Calculated properties

Formula  Space group  Method  Result
TeF4  C2/c  r²SCAN+rVV10  energy separation between the two highest valence bands 0.58 eV
Sc7SnS5  Cmcm  r²SCAN  C11 140 GPa; C12 81.1 GPa; C13 65.6 GPa; C22 137 GPa; C23 70.5 GPa; C33 160 GPa
Dy2(SO3)2(SO4)·2H2O  C2/c  r²SCAN  electron effective mass along the c axis 1.5 mₑ; m_e*[010] 2.7 mₑ; conduction-band effective mass along the bc-plane normal 16 mₑ
FeNi5Zn2  I4/mmm  r²SCAN  shortest Fe–Ni distance 2.46 Å; NN Ni–Ni separation 2.46 Å; shortest Ni–Zn distance 2.52 Å
Y2CuAu4Ga3  P-4m2  r²SCAN  N_4d(E_F) of Y in states/(eV·Y atom) 0.97; N_3d(E_F) of Cu in states/(eV·Cu atom) 0.15; N_5d(E_F) of Au in states/(eV·Au atom) 0.11; N_4s(E_F) of Ga in states/(eV·Ga atom) 0.041; N_4p(E_F) of Ga in states/(eV·Ga atom) 0.54
Ag4Sn  I4/m  r²SCAN  ħω_p (intraband, unscreened) 6.71 eV; smallest eigenvalue of the unscreened plasma frequency tensor 6.58 eV; −Re(ε)/Im(ε) at a wavelength of 633 nm 0.99; solar absorptance at zero transmittance 25 %; visible transmittance T_vis at a film thickness of 10 nm 26 %; average interband ε₂ between 800 and 2500 nm 33
C12H16N6NiO2S2  P-1  r²SCAN+rVV10  conduction-band density-of-states effective mass 4.9 mₑ; conduction band effective density of states N_c at 300 K 2.7e+20 cm⁻³; energy separation to the next conduction band of the same spin 0.30 eV; energy of the opposite-spin conduction band minimum above the CBM 0.03 eV; hole effective mass m_p* 7.0 mₑ; hole density-of-states effective mass 9.3 mₑ
Ti4RhIr2  R-3m  r²SCAN  N(E_F) 0.54 per eV per atom
BaGa2I6  R3  r²SCAN+rVV10  calculated minimum direct band gap 3.00 eV; calculated E_g (with SOC) 2.82 eV
ordered SrTe0.5Se0.5  P4/mmm  r²SCAN+rVV10  electron mass m* in the basal (ab) plane 0.31 mₑ; electron effective mass along the c axis 0.61 mₑ
CsRbSbF5  Cmcm  r²SCAN  average Bader charge of Cs 0.92 e; average Bader charge of Rb 0.92 e; average Bader charge of Sb 2.17 e; average Bader charge of F -0.80 e
Mg3In3Ga2  C2/m  r²SCAN  ρλ figure of merit along the worst transport axis 12.4 ×10⁻¹⁶ Ω m²